Computed values

compound  system  functional  remark  result
a free-standing (111) film of 5 cation layers cut from polar orthorhombic (Pca21) HfO2  polar axis c, with 1 × (3 O replaced by 2 N) on each face per 45 Å² cell  r²SCAN+rVV10  not checked against measurements; includes the effect of the field from its faces' net charge  area-normalized excess energy ΔE/2A (average of both faces, relative to the crystal and free NH3 and H2O at 0 K) 3.721 J/m2; formation energy relative to bulk monoclinic P21/c and gas-phase NH3 and H2O at 0 K 1088.1 meV per cation; reaction energy per 3 O replaced by 2 N in the bare film, consuming NH3 and releasing H2O (negative if favorable) 5.490 eV
nonpolar o-phase (Pbcn) ZrO2 (001) film with 6 layers of metal ions and vacuum on both sides  pristine surface, indexed using lattice parameters 5.0, 5.6 and 5.2 Å  r²SCAN on r²SCAN+rVV10 geometries  not checked against measurements; the Pbcn crystal isn't quite a minimum; the film left that phase as it relaxed, and what it became depends on the search  slab energy in excess of the bulk crystal divided by the total area of both surfaces 1.539 J/m2; relative energy with the bulk monoclinic (P21/c) phase set to zero 577.9 meV per cation; absolute value of the vacuum-level discontinuity across the film 0.00 eV
freestanding (001)-oriented Hf0.5Zr0.5O2 thin film 6 cation layers thick, cut from the ferroelectric orthorhombic Pca2_1 phase  polar axis ∥ c, alternating Hf/Zr planes, 1 NH3 added per face per 26 Å², +/− faces from as-cut P  r²SCAN on r²SCAN+rVV10 geometries  not checked against measurements; the film left that phase as it relaxed, and what it became depends on the search  slab energy in excess of the bulk crystal and free NH3 at 0 K, divided by the total area of both surfaces 0.933 J/m2; relative energy ΔE taking the bulk m-phase (P21/c) and isolated NH3 at 0 K as zero 312.0 meV per cation
substrate-free film of 3 cation layers cut parallel to (0001) from a wurtzite-type ZnO crystal (P63mc)  bare, faces named by its polarization as cut  PBEsol on r²SCAN+rVV10 geometries  not checked against measurements; the film left that phase as it relaxed, and what it became depends on the search  slab energy in excess of the bulk crystal divided by the total area of both surfaces 0.919 J/m2; ΔE vs. bulk WZ (P63mc) 345.5 meV per cation; E_vac(P+ face) − E_vac(P− face) -0.01 eV
substrate-free film of 2 cation layers cut parallel to (0001) from a wurtzite-type AlN crystal (P63mc)  2×2 cell, with 3 × (OH⁻ added on the positive face and H⁺ added on the negative face) per 33 Å² cell, faces named by its polarization as cut  LDA on r²SCAN+rVV10 geometries  not checked against measurements; the film left that phase as it relaxed, and what it became depends on the search; the phase may yet survive in DFT  slab energy in excess of the bulk crystal and free H2O at 0 K, divided by the total area of both surfaces -0.332 J/m2; relative energy (bulk P63mc wurtzite plus free H2O at 0 K set to zero) -172.7 meV per cation